Simulation summary

At the PBE+SOC level, ScGa2AlN4 (P-42m, no. 111) shows a mean electron mass of 0.27 m_e.